When I41/amd MoB(001) deposited on Ia-3 AgSbF6(100) is calculated with r²SCAN+rVV10, the minimum distance across the interface d_min is 2.24 Å and the dipole potential step across the interface is -0.532 eV.